Calculated properties

Calculations on an In atom (with a share of the trapped electrons; neighbours O at 2.05, 2.13, 2.14 and 2.35 Å; nearest metal Ga at 3.27 Å; 1.92 Å from the defect) at an O vacancy (charge 0; the missing O was bonded to 2 In and 1 Ga; nearest metals In at 1.9 Å, In at 2.1 Å, Ga at 2.2 Å, In at 3.6 Å and In at 3.6 Å) in non-crystalline In-Ga oxide of metal composition In:Ga = 2:1 with r2SCAN ΔSCF (remark: not checked against measurements; a learned potential made the glass; it may ionize in a larger cell) yield an In 3d binding energy relative to the average for indium in the defect-free film of -0.84 eV.